crystal	case	functional	remark	quadrupole coupling C_Q of ¹⁷O [MHz]
amorphous InGaZnO4	O atom (bonded to 2 In and 1 Ga; 3.09 Å from the defect) at an O vacancy holding one H (charge +1; as H on metal; the missing O was bonded to 2 In and 1 Ga; nearest metals Ga at 1.8 Å, In at 2.2 Å, In at 3.0 Å, Ga at 3.7 Å and Ga at 3.7 Å)	HSE06 on r2SCAN geometries	such values missed their lab check; a learned potential made the glass	4.42